[rev-vdW-DF2] dissociation step *CCHCC(O)CH₂CH₂CC → *CCCH₂CH₂CO + *CCHC on the (100) facet of Ir: C-C distance in the transition state (breaking bond) = 2.17 Å, magnitude of the transition state's imaginary frequency (rigid slab) = 441 cm-1, net Bader charge on the adsorbate in the transition state = -1.25 e, zero-point correction to the forward barrier = -0.07 eV